First-principles data

Compound  Symmetry  System  Functional  Remark  Result
plutonium trifluoride  P6₃/mmc  -  r2SCAN  without LO-TO splitting  highest Γ-point phonon frequency 475 1/cm
InSiS₃  P3̄1m  for T = 300 K  r2SCAN+rVV10  -  lattice thermal conductivity along the a axis within a single 100 nm grain 3.7 W/m·K; intragranular κ_lat along the b axis (grain size 100 nm) 3.7 W/m·K; intragranular κ_lat along the c axis (grain size 100 nm) 0.95 W/m·K
Y₂BiFeO₇  Imma  -  r2SCAN+U  -  hull distance 20 meV per atom; D_calc 6.55 g/cc; ΔEf with SOC -2.502 eV atom⁻¹
ScGaTeO₆  P3̄1c  -  r2SCAN  -  centroid of the Sc-projected phonon DOS 253 1/cm; centroid of the Ga-projected phonon DOS 240 1/cm; centroid of the Te-projected phonon DOS 264 1/cm; centroid of the O-projected phonon DOS 478 1/cm
GeSeS  P2₁/c  negative charge carriers (e⁻)  r2SCAN + spin-orbit coupling  -  thermopower S with 1e+18 carriers/cm³ at 600 K -598 μV/K; thermopower S with 1e+19 carriers/cm³ at 600 K -401 μV/K; thermopower S with 1e+20 carriers/cm³ at 600 K -212 μV/K; thermopower S with 1e+21 carriers/cm³ at 600 K -74 μV/K
Ba₂CaSeO₆  Fm3̄m  positive charge carriers (holes)  HSE06 + spin-orbit coupling  -  thermopower S with 1e+18 carriers/cm³ at 600 K 828 μV/K; thermopower S with 1e+19 carriers/cm³ at 600 K 630 μV/K; thermopower S with 1e+20 carriers/cm³ at 600 K 432 μV/K; thermopower S with 1e+21 carriers/cm³ at 600 K 234 μV/K
CaCuGe2O6  P21/c  -  r2SCAN  -  square root of the per-axis mean-square displacement (MSD) of Ca at 298 K 0.088 Å; square root of the per-axis mean-square displacement (MSD) of Cu at 298 K 0.079 Å; square root of the per-axis mean-square displacement (MSD) of Ge at 298 K 0.068 Å; square root of the per-axis mean-square displacement (MSD) of O at 298 K 0.088 Å
RbY(SeO₃)₂  Pnma  -  r2SCAN  -  dimensionless Fröhlich coupling strength for electrons 10.4; Frohlich coupling strength for holes 6.61; average longitudinal optical (LO) phonon energy 44 meV